## La2BiN (space group P4/nmm)
r²SCAN results
transmittance of daylight through a film 200 nm thick: 0.00 %
plasmonic quality −ε1/ε2 at 555 nm: 0.00
reflectance at 555 nm: 37 %
contrast of the reflectance between polarisations at 555 nm: 6 points

## sylvanite AgAuTe₄
r2SCAN+rVV10 results
transmittance of daylight through a film 200 nm thick: 0.00 %
plasmonic quality −ε1/ε2 at 555 nm: 0.07
reflectance at 555 nm: 56 %
contrast of the reflectance between polarisations at 555 nm: 12 points

## AgSn₂Sb₃ (space group Cc)
r²SCAN results
transmittance of daylight through a film 200 nm thick: 0.00 %
plasmonic quality −ε1/ε2 at 555 nm: 0.00
reflectance at 555 nm: 42 %
contrast of the reflectance between polarisations at 555 nm: 4 points

## ZrTe (space group P-6m2)
r2SCAN+rVV10 results
transmittance of daylight through a film 200 nm thick: 0.00 %
plasmonic quality −ε1/ε2 at 555 nm: 0.00
reflectance at 555 nm: 42 %
contrast of the reflectance between polarisations at 555 nm: 3 points